Relaxed structures from a DFT study of Mo on Mg's site in MgZnSe2 (P-4m2)

They can include metastable forms and reference structures, such as a clean host or a free molecule. Learned potentials proposed many of the starting structures, and made any amorphous part.

A periodic cell (Mg23MoSe48Zn24, charge -1, atomic moments summing to 3.8 μB), relaxed in r2SCAN+rVV10:
96
Lattice="0 8.1612 11.6317 8.1612 -12.2419 0 8.1612 12.2419 0" pbc="T T T"
Mg 4.062 -4.073 0.003
Mg 8.158 -4.102 0.008
Mg 12.253 -4.074 0
Mg 4.006 -0.003 0
Mg 12.319 -0.004 0.003
Mg 8.156 8.238 0.002
Se 8.159 -6.157 1.501
Se 4.065 -2.041 1.535
Se 8.16 -2.046 1.518
Se 12.258 -2.044 1.534
Se 4.071 2.038 1.533
Se 8.162 2.035 1.508
Se 12.259 2.039 1.532
Se 4.081 6.117 1.517
Se 8.159 6.137 1.497
Se 12.242 6.115 1.515
Se 8.171 -10.144 1.649
Se 8.164 10.204 1.574
Zn 6.128 -6.126 2.894
Zn 10.193 -6.126 2.892
Zn 6.112 -2.038 2.892
Zn 10.209 -2.04 2.891
Zn 6.12 2.038 2.886
Zn 10.208 2.033 2.881
Zn 14.292 2.053 2.943
Zn 6.129 6.122 2.892
Zn 10.192 6.12 2.888
Zn 6.15 10.193 2.923
Zn 10.175 10.188 2.924
Zn 2.043 2.058 2.951
Se 6.12 -4.081 4.275
Se 10.197 -4.082 4.274
Se 2.04 -0.003 4.306
Se 6.122 0.004 4.279
Se 10.202 0.002 4.277
Se 14.28 -0.001 4.309
Se 2.063 4.11 4.323
Se 6.135 4.073 4.275
Se 10.182 4.07 4.267
Se 14.264 4.106 4.319
Se 6.116 8.134 4.305
Se 10.199 8.132 4.303
Mg 8.158 -4.085 5.806
Mg 4.076 0.009 5.808
Mg 8.162 0.002 5.804
Mg 12.242 -0.002 5.811
Mg 0 4.078 5.816
Mg 4.109 4.082 5.82
Mg 8.161 4.085 5.82
Mg 12.209 4.068 5.805
Mg 4.073 8.148 5.811
Mg 8.157 8.146 5.826
Mg 12.241 8.147 5.809
Mg 8.16 12.229 5.827
Se 8.163 -6.127 7.323
Se 8.165 -2.035 7.312
Se 4.087 2.04 7.348
Se 8.161 2.04 7.343
Se 12.235 2.035 7.345
Se 4.107 6.112 7.332
Se 12.198 6.098 7.314
Se 4.095 10.2 7.318
Se 12.215 10.207 7.306
Se 8.163 14.275 7.349
Se 8.157 6.114 7.366
Se 8.159 10.185 7.358
Zn 6.108 -2.055 8.681
Zn 10.209 -2.069 8.706
Zn 6.123 2.031 8.74
Zn 10.199 2.03 8.737
Zn 2.052 6.131 8.703
Zn 6.114 6.125 8.747
Zn 10.2 6.126 8.746
Zn 14.26 6.108 8.673
Zn 6.111 10.183 8.732
Zn 10.206 10.183 8.733
Zn 6.12 14.28 8.733
Zn 10.203 14.284 8.737
Se 14.204 8.145 9.973
Se 2.062 8.15 10.037
Se 6.121 -0.02 10.089
Se 10.199 -0.019 10.093
Se 2.035 4.087 10.1
Se 6.115 4.075 10.12
Se 10.201 4.074 10.117
Se 14.282 4.084 10.095
Se 6.1 8.158 10.133
Se 10.22 8.158 10.134
Se 6.113 12.232 10.108
Se 10.208 12.233 10.108
Mo 8.088 -3.988 11.602
Mg 8.158 -0.099 11.621
Mg 8.159 8.154 11.621
Mg 4.066 12.23 11.63
Mg 8.16 12.248 11.626
Mg 12.256 12.228 11.628

A periodic cell (Mg23MoSe48Zn24, charge +1, atomic moments summing to 2.5 μB), relaxed in r2SCAN+rVV10:
96
Lattice="0 8.1612 11.6317 8.1612 -12.2419 0 8.1612 12.2419 0" pbc="T T T"
Mg 8.163 -8.229 0.016
Mg 4.082 -4.08 0.003
Mg 8.162 -4.107 0.014
Mg 12.242 -4.079 0.001
Mg 4.009 0.002 0
Mo 16.265 0.037 0.009
Mg 4.079 4.081 0.004
Mg 8.161 4.114 0.011
Mg 12.246 4.078 0.002
Mg 8.159 8.242 0.002
Se 8.163 -6.172 1.516
Se 4.073 -2.033 1.519
Se 8.165 -2.044 1.508
Se 12.257 -2.03 1.513
Se 4.076 2.036 1.521
Se 12.263 2.027 1.516
Se 8.166 2.054 1.511
Se 4.087 6.122 1.52
Se 12.238 6.119 1.522
Se 8.161 6.182 1.508
Se 8.194 -10.285 1.636
Se 8.184 10.323 1.587
Zn 6.12 -6.127 2.891
Zn 10.206 -6.124 2.89
Zn 6.13 -2.028 2.888
Zn 10.2 -2.025 2.888
Zn 6.13 2.048 2.893
Zn 10.204 2.048 2.89
Zn 6.125 6.127 2.897
Zn 10.196 6.127 2.897
Zn 2.133 2.028 3.004
Zn 14.223 2.014 2.986
Zn 6.067 10.226 2.966
Zn 10.275 10.231 2.986
Se 6.108 -4.081 4.261
Se 10.216 -4.079 4.259
Se 6.112 0.007 4.272
Se 10.218 0.009 4.272
Se 2.061 4.092 4.306
Se 6.122 4.09 4.279
Se 10.199 4.088 4.275
Se 14.273 4.079 4.294
Se 6.125 8.169 4.294
Se 10.195 8.167 4.298
Se 2.056 0.002 4.37
Se 14.27 -0.006 4.36
Mg 8.163 -4.073 5.758
Mg 8.164 0.03 5.771
Mg 4.102 4.078 5.83
Mg 8.161 4.075 5.813
Mg 12.225 4.061 5.814
Mg 4.073 8.164 5.809
Mg 8.158 8.16 5.837
Mg 12.247 8.159 5.808
Mg 8.163 16.291 5.793
Mg 4.117 0.012 5.856
Mg 12.209 0.003 5.859
Mg 8.16 12.242 5.875
Se 8.161 -6.125 7.27
Se 8.162 -2.027 7.279
Se 8.166 2.033 7.341
Se 4.08 6.127 7.346
Se 12.223 6.111 7.326
Se 12.233 10.192 7.348
Se 4.091 2.05 7.372
Se 12.238 2.045 7.371
Se 8.156 6.111 7.351
Se 4.065 10.189 7.363
Se 8.154 10.191 7.374
Se 8.165 14.297 7.368
Zn 6.139 -1.979 8.648
Zn 14.29 6.039 8.626
Zn 10.165 -1.988 8.683
Zn 6.141 2.041 8.74
Zn 10.19 2.041 8.739
Zn 2.014 6.06 8.656
Zn 6.122 6.121 8.742
Zn 10.191 6.114 8.739
Zn 6.122 14.28 8.743
Zn 10.207 14.281 8.743
Zn 6.109 10.198 8.752
Zn 10.196 10.198 8.751
Se 14.355 8.139 10.001
Se 6.134 -0.018 10.117
Se 10.193 -0.012 10.122
Se 2.035 4.096 10.117
Se 6.125 4.077 10.12
Se 10.2 4.076 10.121
Se 14.286 4.096 10.112
Se 1.906 8.146 10.073
Se 6.077 8.158 10.135
Se 10.221 8.153 10.127
Se 6.12 12.245 10.121
Se 10.203 12.244 10.121
Mg 8.151 8.167 11.63
Mg 12.288 8.159 11.613

A periodic cell (Mg11MoSe24Zn12, charge -1, atomic moments summing to 3.9 μB), relaxed in r2SCAN+rVV10 with forces of up to 0.23 eV/Å left:
48
Lattice="-4.0806 -8.1612 -5.8158 4.0806 -8.1612 5.8158 -8.1612 4.0806 5.8158" pbc="T T T"
Zn -6.075 -6.096 -2.902
Zn -2.056 -6.105 -2.894
Zn -1.978 -10.218 -2.793
Se -1.998 -12.291 -1.48
Se -6.127 -8.131 -1.484
Se -2.01 -8.137 -1.484
Se -6.128 -4.063 -1.491
Se -2.066 -4.05 -1.529
Mg -4.055 -12.257 0.011
Mg -4.067 -8.15 0.006
Mg -8.174 -8.137 0.013
Mg 0.018 -8.144 0.033
Mg -8.209 -4.075 0.003
Mg -4.082 -4.068 0.022
Mg -0.02 -3.917 -0.025
Mo -0.136 -0.264 -0.029
Se -4.045 -10.197 1.512
Se -0.012 -10.238 1.479
Se -4.073 -6.116 1.547
Se -0.033 -6.042 1.453
Se -8.159 -2.036 1.539
Se 0.018 -14.348 1.553
Se -8.158 -6.107 1.553
Se -4.065 -2.035 1.558
Se 0.037 -2.153 1.771
Zn -6.095 -10.214 2.89
Zn -2.011 -10.208 2.91
Zn -6.116 -6.124 2.925
Zn -2.009 -6.124 2.909
Zn -6.12 -2.034 2.92
Zn -2.05 -2.037 2.99
Se 1.936 -8.125 4.102
Se -6.098 -12.235 4.238
Se -6.097 -8.173 4.29
Se -1.989 -8.167 4.293
Se -6.112 -4.079 4.305
Se -2.042 -4.114 4.34
Se -6.122 0.013 4.291
Mg -8.124 -8.261 5.847
Mg -4.043 -8.177 5.798
Mg 0.097 -8.167 5.82
Mg -4.081 -4.093 5.844
Se -4.064 -6.149 7.33
Se 0.038 -6.131 7.346
Se -4.067 -2.025 7.323
Zn -6.155 -1.988 8.644
Zn -6.13 -6.123 8.679
Zn -2.015 -6.105 8.718

A periodic cell (Mg23MoSe48Zn24, charge -1, atomic moments summing to 3.8 μB), relaxed in r2SCAN+rVV10:
96
Lattice="0 8.1612 11.6317 8.1612 -12.2419 0 8.1612 12.2419 0" pbc="T T T"
Mg 8.162 -8.239 0.011
Mg 4.061 -4.069 0.009
Mg 8.159 -4.095 0.012
Mg 12.25 -4.071 0.006
Mg 12.329 -0.003 0.006
Se 8.161 -10.275 1.498
Se 8.161 -6.148 1.514
Se 4.076 -2.034 1.54
Se 8.164 -2.04 1.522
Se 12.263 -2.042 1.545
Se 4.072 2.04 1.525
Se 8.163 2.048 1.503
Se 12.259 2.045 1.526
Se 4.082 6.121 1.521
Se 12.241 6.121 1.518
Se 8.159 6.168 1.482
Se 8.187 10.101 1.744
Zn 6.123 -6.122 2.9
Zn 10.199 -6.124 2.902
Zn 6.12 -2.034 2.898
Zn 10.211 -2.038 2.895
Zn 1.994 2.047 2.88
Zn 6.12 2.048 2.883
Zn 10.209 2.045 2.878
Zn 14.333 2.051 2.883
Zn 6.139 6.132 2.886
Zn 10.183 6.131 2.883
Zn 6.113 10.197 2.987
Zn 10.246 10.186 2.997
Se 6.124 -4.075 4.281
Se 10.198 -4.079 4.281
Se 2.045 0.029 4.309
Se 6.126 0.013 4.278
Se 10.204 0.011 4.272
Se 14.278 0.03 4.316
Se 2.046 4.086 4.292
Se 6.132 4.083 4.272
Se 10.183 4.08 4.264
Se 14.28 4.09 4.292
Se 6.101 8.12 4.336
Se 10.224 8.114 4.338
Mg 8.163 -8.158 5.812
Mg 8.16 -4.079 5.813
Mg 4.08 0.039 5.805
Mg 8.168 0.018 5.799
Mg 12.238 0.01 5.814
Mg 4.093 4.088 5.804
Mg 8.161 4.092 5.815
Mg 12.223 4.072 5.791
Mg 4.061 8.146 5.834
Mg 12.262 8.143 5.836
Mg 8.159 8.151 5.831
Mg 8.162 12.239 5.829
Se 8.167 -6.121 7.325
Se 8.172 -2.019 7.305
Se 12.23 2.045 7.344
Se 8.162 2.051 7.342
Se 4.089 6.107 7.344
Se 12.218 6.089 7.326
Se 4.092 10.209 7.323
Se 12.205 10.231 7.293
Se 4.094 2.06 7.352
Se 8.158 6.116 7.367
Se 8.159 10.194 7.358
Se 8.164 14.286 7.352
Zn 6.101 -1.996 8.647
Zn 10.209 -2.056 8.713
Zn 6.13 2.048 8.743
Zn 10.198 2.039 8.739
Zn 6.113 6.127 8.742
Zn 10.206 6.128 8.741
Zn 14.278 6.133 8.698
Zn 2.04 6.153 8.731
Zn 6.112 10.191 8.733
Zn 10.205 10.19 8.737
Zn 6.116 14.289 8.729
Zn 10.207 14.294 8.737
Se 14.188 8.211 9.945
Se 6.131 0.002 10.095
Se 10.195 -0.005 10.101
Se 2.039 4.095 10.103
Se 6.116 4.087 10.127
Se 10.199 4.082 10.121
Se 14.272 4.092 10.093
Se 2.032 8.177 10.068
Se 6.102 8.161 10.129
Se 10.225 8.16 10.133
Se 6.116 12.241 10.106
Se 10.21 12.243 10.107
Mg 4.011 8.162 11.625
Mg 8.163 8.161 11.62
Mg 4.069 12.236 11.629
Mg 12.258 12.236 11.626
Mg 8.162 12.27 11.627
Mg 8.15 16.464 11.617
Mo 8.017 20.13 11.596

A periodic cell (Mg23MoSe48Zn24, charge -1, atomic moments summing to 3.9 μB), relaxed in r2SCAN+rVV10:
96
Lattice="0 8.1612 11.6317 8.1612 -12.2419 0 8.1612 12.2419 0" pbc="T T T"
Mg 4.058 -4.066 0.002
Se 8.153 -10.272 1.481
Se 8.161 -6.143 1.503
Se 4.085 -2.027 1.528
Se 8.173 -2.032 1.504
Se 12.263 -2.046 1.527
Se 4.077 2.044 1.507
Se 12.261 2.045 1.509
Se 8.164 2.055 1.483
Se 4.083 6.126 1.508
Se 12.239 6.123 1.511
Se 8.157 6.178 1.472
Se 8.215 10.11 1.726
Zn 6.124 -6.116 2.89
Zn 10.199 -6.118 2.889
Zn 6.13 -2.023 2.882
Zn 10.214 -2.035 2.882
Zn 10.209 2.045 2.86
Zn 14.328 2.047 2.874
Zn 1.995 2.05 2.855
Zn 6.125 2.056 2.869
Zn 6.139 6.141 2.879
Zn 10.178 6.137 2.874
Zn 6.127 10.207 2.949
Zn 10.266 10.192 2.995
Se 10.175 4.079 4.245
Se 6.13 -4.067 4.265
Se 10.202 -4.074 4.269
Se 2.043 0.04 4.294
Se 6.133 0.023 4.264
Se 10.211 0.014 4.256
Se 14.276 0.023 4.307
Se 2.048 4.087 4.269
Se 6.13 4.091 4.261
Se 14.28 4.09 4.277
Se 6.105 8.135 4.318
Se 10.222 8.12 4.327
Mg 8.167 -8.164 5.79
Mg 8.162 -4.076 5.8
Mg 8.177 0.026 5.781
Mg 12.236 -0.003 5.809
Mg 4.082 0.066 5.78
Mg 4.089 4.106 5.791
Mg 8.159 4.096 5.802
Mg 12.216 4.065 5.763
Mg 4.067 8.154 5.821
Mg 8.158 8.156 5.819
Mg 12.266 8.154 5.819
Mg 8.162 12.237 5.818
Se 8.18 -6.125 7.3
Se 8.184 -2.01 7.285
Se 12.227 2.044 7.323
Se 4.095 2.078 7.338
Se 8.161 2.057 7.328
Se 4.085 6.119 7.339
Se 12.21 6.087 7.288
Se 4.079 10.201 7.331
Se 12.194 10.249 7.259
Se 8.165 14.287 7.336
Se 8.157 6.12 7.352
Se 8.16 10.193 7.35
Zn 6.097 -1.955 8.597
Zn 14.278 6.113 8.647
Zn 10.196 -2.075 8.732
Zn 10.198 2.041 8.721
Zn 6.13 2.067 8.73
Zn 6.115 6.132 8.73
Zn 10.21 6.141 8.719
Zn 2.039 6.163 8.732
Zn 6.112 10.191 8.724
Zn 10.211 10.19 8.724
Zn 6.114 14.29 8.705
Zn 10.207 14.303 8.722
Se 14.151 8.222 9.842
Se 6.126 0.019 10.074
Se 10.194 -0.001 10.089
Se 2.036 4.099 10.095
Se 6.116 4.098 10.12
Se 10.199 4.088 10.098
Se 14.268 4.094 10.068
Se 1.972 8.165 10.105
Se 6.102 8.163 10.119
Se 10.246 8.163 10.124
Se 6.116 12.246 10.09
Se 10.211 12.249 10.089
Mg 8.158 -0.071 11.63
Mg 8.165 4.07 11.63
Mg 12.247 4.09 11.617
Mo 16.031 7.889 11.585
Mg 4.004 8.165 11.605
Mg 8.177 8.168 11.597
Mg 12.377 8.154 11.624
Mg 4.071 12.241 11.615
Mg 12.255 12.24 11.614
Mg 8.164 12.281 11.612
Mg 8.141 16.473 11.601

A periodic cell (Mg11MoSe24Zn12, charge +3, net moment 1 μB), relaxed in HSE06:
48
Lattice="-4.0806 -8.1612 -5.8158 4.0806 -8.1612 5.8158 -8.1612 4.0806 5.8158" pbc="T T T"
Zn -6.303 -6.159 -2.817
Se -2.079 -12.197 -1.51
Se -6.094 -8.187 -1.525
Se -2.046 -8.173 -1.491
Se -6.171 -4.101 -1.546
Se -2.102 -4.142 -1.531
Mg -4.131 -12.183 0.004
Mg -4.082 -8.177 0.048
Mg -4.145 -4.136 0.001
Mo -0.008 -0.004 0
Mg -8.126 -4.088 0.072
Se 0.003 -1.893 1.444
Se -0.017 -14.451 1.464
Se -0.004 -10.22 1.549
Se -8.119 -6.151 1.5
Se -4.071 -6.137 1.53
Se 0.021 -6.101 1.535
Se -4.113 -2.061 1.465
Se -8.141 -2.01 1.479
Se -4.087 -10.209 1.578
Zn -2.043 -10.191 2.938
Zn -6.131 -10.002 2.856
Zn -6.085 -6.093 2.915
Zn -2.042 -6.111 2.892
Zn -6.123 -2.069 2.894
Zn -2.214 -2.032 2.946
Zn -10.021 -6.083 2.97
Zn -10.035 -2.101 2.965
Se -2.022 -4.06 4.246
Se 2.219 -8.166 4.338
Se -6.098 -8.112 4.341
Se -1.957 -8.142 4.275
Se -6.133 -4.071 4.288
Se -6.109 -0.037 4.305
Se -6.301 -12.235 4.355
Mg -8.182 -0.07 5.726
Mg -8.166 -8.102 5.757
Mg -4.007 -8.134 5.779
Mg -8.132 -4.083 5.835
Mg -4.073 -4.066 5.75
Mg -4.064 -0.023 5.807
Mg -0.026 -8.141 5.886
Se -4.077 -6.088 7.309
Se -0.052 -6.07 7.334
Se -4.055 -2.065 7.334
Zn -6.095 -6.318 8.611
Zn -6.084 -1.854 8.621
Zn -2.089 -6.285 8.662

A periodic cell (Mg11MoSe24Zn12, charge +2, net moment 2 μB), relaxed in HSE06 with forces of up to 0.13 eV/Å left:
48
Lattice="-4.0806 -8.1612 -5.8158 4.0806 -8.1612 5.8158 -8.1612 4.0806 5.8158" pbc="T T T"
Zn -6.224 -6.154 -2.863
Se -2.07 -12.204 -1.525
Se -6.104 -8.176 -1.523
Se -2.045 -8.168 -1.5
Se -6.148 -4.103 -1.546
Se -2.08 -4.123 -1.539
Mg -4.112 -12.204 0.001
Mg -4.084 -8.177 0.033
Mg -8.137 -4.091 0.042
Mg -4.118 -4.119 -0.004
Mo -0.004 -0.002 0.002
Se -0.001 -1.955 1.442
Se -0.013 -14.375 1.451
Se 0.006 -10.209 1.547
Se -8.136 -6.141 1.508
Se -4.072 -6.133 1.523
Se 0.024 -6.111 1.537
Se -4.101 -2.058 1.484
Se -8.148 -2.027 1.493
Se -4.092 -10.213 1.566
Zn -2.042 -10.193 2.929
Zn -6.142 -10.085 2.882
Zn -10.099 -6.084 2.932
Zn -6.096 -6.105 2.91
Zn -2.04 -6.116 2.896
Zn -10.103 -2.087 2.932
Zn -6.121 -2.063 2.9
Zn -2.145 -2.025 2.924
Se -6.106 -8.133 4.319
Se -1.989 -8.148 4.287
Se -6.127 -4.079 4.291
Se -2.023 -4.061 4.254
Se -6.113 -0.024 4.296
Se -6.232 -12.239 4.359
Se 2.148 -8.159 4.351
Mg -8.166 -8.113 5.769
Mg -4.038 -8.149 5.794
Mg -8.141 -4.083 5.827
Mg -4.072 -4.071 5.768
Mg -8.173 -0.051 5.751
Mg -4.072 -0.013 5.807
Mg -0.017 -8.146 5.869
Se -4.077 -6.1 7.313
Se -0.039 -6.083 7.344
Se -4.067 -2.054 7.327
Zn -6.091 -6.227 8.664
Zn -2.082 -6.217 8.694
Zn -6.085 -1.932 8.67

A periodic cell (Mg11MoSe24Zn12, charge +1, net moment 3 μB), relaxed in HSE06:
48
Lattice="-4.0806 -8.1612 -5.8158 4.0806 -8.1612 5.8158 -8.1612 4.0806 5.8158" pbc="T T T"
Zn -6.17 -6.134 -2.837
Se -2.032 -12.26 -1.515
Se -6.127 -8.161 -1.484
Se -2.03 -8.162 -1.457
Se -6.176 -4.083 -1.5
Se -2.065 -4.067 -1.505
Mg -4.078 -12.236 -0.001
Mg -4.088 -8.166 0.041
Mg -8.241 -4.08 0.011
Mg -4.12 -4.089 0.012
Mg -0.01 -4.015 -0.01
Se -4.074 -10.22 1.542
Se -0.003 -10.248 1.51
Se -8.176 -6.115 1.525
Se -4.082 -6.119 1.537
Se 0.002 -6.076 1.502
Se -8.176 -2.035 1.51
Se -4.078 -2.029 1.508
Se 0.023 -14.366 1.603
Se 0.02 -1.938 1.578
Zn -6.145 -10.148 2.849
Zn -2.027 -10.216 2.916
Zn -6.125 -6.115 2.91
Zn -2.033 -6.119 2.899
Zn -6.128 -2.041 2.89
Zn -10.135 -6.101 2.987
Zn -10.125 -2.056 2.993
Zn -2.098 -2.016 2.952
Se -6.239 -12.254 4.241
Se 2.126 -8.175 4.191
Se -6.118 -8.171 4.289
Se -1.974 -8.165 4.275
Se -6.129 -4.072 4.28
Se -2.015 -4.075 4.274
Se -6.144 0.009 4.276
Mg -8.146 -8.222 5.814
Mg -4.041 -8.186 5.762
Mg 0.064 -8.162 5.8
Mo 4.046 -8.145 5.816
Mg -8.13 -4.082 5.846
Mg -4.072 -4.079 5.764
Mg -4.113 0.025 5.803
Se -4.074 -6.136 7.265
Se 0.02 -6.124 7.327
Se -4.079 -2.035 7.282
Zn -6.095 -6.204 8.633
Zn -2.058 -6.181 8.645
Zn -6.102 -1.978 8.639

A periodic cell (Mg11MoSe24Zn12, net moment 2 μB), relaxed in HSE06:
48
Lattice="-4.0806 -8.1612 -5.8158 4.0806 -8.1612 5.8158 -8.1612 4.0806 5.8158" pbc="T T T"
Zn -2.006 -10.195 -2.85
Zn -6.115 -6.117 -2.867
Zn -1.998 -6.115 -2.838
Se -2.024 -12.272 -1.518
Se -6.122 -8.159 -1.496
Se -2.027 -8.162 -1.471
Se -6.17 -4.079 -1.484
Se -2.051 -4.043 -1.508
Mg -4.063 -12.255 0.002
Mg -4.085 -8.17 0.029
Mg -8.25 -4.079 0.016
Mg -4.104 -4.073 0.008
Se -0.024 -10.259 1.479
Se -4.078 -10.224 1.534
Se -8.167 -6.117 1.531
Se -4.079 -6.115 1.53
Se -0.007 -6.067 1.478
Se -8.166 -2.036 1.527
Se -4.061 -2.024 1.519
Se 0.05 -1.948 1.55
Se 0.044 -14.339 1.605
Zn -6.137 -10.224 2.896
Zn -2.027 -10.226 2.912
Zn -6.123 -6.123 2.912
Zn -2.024 -6.119 2.896
Zn -6.116 -2.033 2.894
Zn -2.025 -2.021 2.917
Se 2.023 -8.188 4.149
Se -6.229 -12.263 4.307
Se -6.118 -8.182 4.283
Se -2 -8.169 4.275
Se -6.121 -4.074 4.287
Se -2.012 -4.076 4.281
Se -6.134 0.015 4.278
Mg -8.147 -8.252 5.816
Mg -4.054 -8.189 5.776
Mg 0.053 -8.157 5.794
Mo 3.94 -8.126 5.808
Mg -8.14 -4.083 5.842
Mg -4.065 -4.08 5.783
Mg -4.101 0.022 5.805
Mg -8.164 0.095 5.805
Se -4.06 -6.14 7.279
Se 0.028 -6.132 7.335
Se -4.076 -2.035 7.298
Zn -6.115 -6.172 8.624
Zn -2.04 -6.119 8.691
Zn -6.121 -2.009 8.655

A periodic cell (Mg11MoSe24Zn12, net moment 4 μB), relaxed in HSE06:
48
Lattice="-4.0806 -8.1612 -5.8158 4.0806 -8.1612 5.8158 -8.1612 4.0806 5.8158" pbc="T T T"
Zn -6.141 -6.112 -2.858
Se -2.025 -12.27 -1.523
Se -6.126 -8.156 -1.49
Se -2.018 -8.158 -1.477
Se -6.145 -4.068 -1.484
Se -2.043 -4.051 -1.516
Mg -4.066 -12.251 -0.002
Mg -4.077 -8.161 0.018
Mg -8.227 -4.079 0.001
Mg -4.088 -4.075 0.009
Se -0.02 -10.251 1.482
Se -4.065 -10.21 1.513
Se -8.16 -6.115 1.528
Se -4.079 -6.118 1.529
Se -0.017 -6.064 1.472
Se -8.167 -2.04 1.523
Se -4.069 -2.031 1.526
Se 0.006 -14.332 1.615
Se 0.034 -1.968 1.595
Zn -6.117 -10.222 2.881
Zn -2.033 -10.213 2.914
Zn -6.12 -6.13 2.914
Zn -2.029 -6.123 2.902
Zn -6.119 -2.037 2.902
Zn -2.045 -2.022 2.931
Zn -10.152 -6.112 2.965
Zn -10.163 -2.042 2.962
Se 1.964 -8.161 4.141
Se -6.139 -12.266 4.248
Se -6.125 -8.191 4.284
Se -2.02 -8.165 4.287
Se -6.117 -4.081 4.29
Se -2.022 -4.082 4.289
Se -6.127 0.016 4.28
Mg -8.151 -8.241 5.819
Mg -4.07 -8.185 5.784
Mg 0.048 -8.168 5.799
Mo 3.944 -8.146 5.828
Mg -8.135 -4.08 5.839
Mg -4.069 -4.085 5.793
Mg -4.098 0.016 5.813
Mg -8.159 0.09 5.808
Se -4.068 -6.138 7.291
Se 0.031 -6.136 7.319
Se -4.071 -2.04 7.303
Zn -6.119 -6.162 8.639
Zn -6.127 -2.003 8.641
Zn -2.027 -6.128 8.675

A periodic cell (Mg11MoSe24Zn12, charge -1, net moment 5 μB), relaxed in HSE06 with forces of up to 0.14 eV/Å left:
48
Lattice="-4.0806 -8.1612 -5.8158 4.0806 -8.1612 5.8158 -8.1612 4.0806 5.8158" pbc="T T T"
Zn -2.058 -10.217 -2.877
Zn -6.108 -6.096 -2.867
Zn -2.035 -6.093 -2.855
Se -2.024 -12.288 -1.53
Se -6.131 -8.155 -1.493
Se -2.023 -8.16 -1.507
Se -6.152 -4.053 -1.459
Se -2.034 -4.034 -1.496
Mg -4.053 -12.264 -0.002
Mg 0.002 -8.173 0.014
Mg -8.179 -8.142 0.001
Mg -4.07 -8.149 -0.01
Mg -8.252 -4.065 0.007
Mg -4.079 -4.062 0.014
Mg 0 -3.966 0.011
Se -0.023 -10.269 1.441
Se -4.052 -10.197 1.488
Se -8.178 -6.108 1.532
Se -4.081 -6.116 1.527
Se -0.027 -6.08 1.453
Se -8.174 -2.029 1.537
Se -4.065 -2.032 1.547
Se 0.016 -14.253 1.645
Se 0.008 -2.018 1.59
Zn -6.108 -10.23 2.875
Zn -2.016 -10.22 2.899
Zn -6.132 -6.123 2.907
Zn -2.019 -6.135 2.907
Zn -6.124 -2.024 2.909
Zn -2.011 -2.047 2.933
Se 1.985 -8.184 4.146
Se -6.11 -12.249 4.222
Se -6.115 -8.185 4.269
Se -2.01 -8.178 4.3
Se -6.121 -4.078 4.295
Se -2.041 -4.107 4.322
Se -6.131 0.023 4.287
Mg -8.154 -8.299 5.797
Mg -4.072 -8.181 5.786
Mg 0.098 -8.18 5.796
Mo 4.008 -8.087 5.783
Mg -4.084 -4.093 5.826
Se -4.076 -6.151 7.308
Se 0.042 -6.149 7.321
Se -4.083 -2.032 7.307
Zn -6.15 -6.143 8.659
Zn -2.019 -6.106 8.687
Zn -6.149 -2.054 8.671

A periodic cell (Mg11MoSe24Zn12, charge +4), relaxed in HSE06:
48
Lattice="-4.0806 -8.1612 -5.8158 4.0806 -8.1612 5.8158 -8.1612 4.0806 5.8158" pbc="T T T"
Zn -6.383 -6.154 -2.748
Se -2.098 -12.199 -1.504
Se -6.077 -8.19 -1.523
Se -2.05 -8.177 -1.484
Se -6.168 -4.091 -1.539
Se -2.115 -4.147 -1.525
Mg -4.151 -12.166 0.006
Mg -4.152 -4.153 0.011
Mo -0.011 -0.006 0.009
Mg -4.074 -8.176 0.061
Mg -8.088 -4.082 0.109
Se -0.021 -14.469 1.417
Se 0.015 -1.883 1.391
Se -0.021 -10.22 1.542
Se -8.106 -6.166 1.494
Se -4.071 -6.143 1.537
Se 0.007 -6.103 1.525
Se -4.12 -2.068 1.454
Se -8.136 -1.985 1.473
Se -4.074 -10.209 1.584
Zn -6.12 -9.886 2.784
Zn -6.075 -6.083 2.917
Zn -2.046 -6.116 2.89
Zn -6.123 -2.077 2.889
Zn -2.041 -10.182 2.955
Zn -9.935 -6.084 3.023
Zn -9.952 -2.106 3.02
Zn -2.302 -2.037 3.002
Se -2.021 -4.068 4.24
Se -1.946 -8.135 4.276
Se -6.139 -4.068 4.284
Se -6.102 -0.05 4.314
Se -6.322 -12.235 4.439
Se 2.242 -8.172 4.403
Se -6.102 -8.098 4.356
Mg -8.182 -8.089 5.743
Mg -4.077 -4.068 5.728
Mg -8.188 -0.089 5.708
Mg -3.996 -8.118 5.763
Mg -8.126 -4.084 5.836
Mg -4.05 -0.036 5.804
Mg -0.045 -8.138 5.907
Se -4.079 -6.073 7.303
Se -0.052 -6.055 7.33
Se -4.049 -2.082 7.331
Zn -6.107 -6.426 8.524
Zn -6.091 -1.755 8.536
Zn -2.09 -6.389 8.595

A periodic cell (Mg11MoSe24Zn12, charge -2, net moment 4 μB), relaxed in HSE06:
48
Lattice="-4.0806 -8.1612 -5.8158 4.0806 -8.1612 5.8158 -8.1612 4.0806 5.8158" pbc="T T T"
Zn -6.114 -7.129 -3.779
Zn -2.027 -10.2 -2.879
Se -6.184 -4.161 -1.569
Se -2.039 -12.267 -1.507
Se -6.116 -8.213 -1.492
Se -1.978 -8.162 -1.467
Se -2.024 -4.03 -1.436
Mg -8.186 -4.039 -0.07
Mg -4.195 -4.038 -0.061
Mg -4.075 -12.237 0.048
Mg -8.149 -8.108 -0.015
Mg -4.069 -8.141 -0.014
Mg 0.012 -3.944 0.057
Se -4.082 -10.168 1.535
Se -0.093 -10.249 1.451
Se -8.148 -6.074 1.524
Se -4.06 -6.088 1.504
Se -0.024 -6.058 1.485
Se -8.059 -2.034 1.534
Se -4.033 -2.038 1.53
Se 0.051 -1.934 1.558
Se 0.235 -14.092 1.731
Zn 1.945 -10.315 2.8
Zn -6.129 -10.236 2.937
Zn -2.031 -6.167 2.933
Zn -6.093 -6.096 2.893
Zn -1.976 -2.078 2.925
Zn -6.04 -2.002 2.915
Zn -2.057 -10.266 3.006
Zn -10.01 -2.007 3.007
Se 1.942 -8.228 4.04
Se -1.939 -8.176 4.336
Se -6.079 -8.14 4.275
Se -6.094 -4.06 4.315
Se -2.026 -4.123 4.311
Se -6.134 0.043 4.32
Se -6.311 -12.165 4.426
Mg -8.127 -8.271 5.798
Mg -4.016 -8.177 5.791
Mg -4.056 -4.08 5.84
Mg 0.223 -8.08 5.893
Mo 3.66 -7.827 5.924
Mg -8.119 -4.072 5.867
Se -4.132 -6.147 7.311
Se -4.073 -2.002 7.312
Se -0.2 -6.047 7.396
Zn -6.131 -2.028 8.686
Zn -2.165 -5.995 8.816
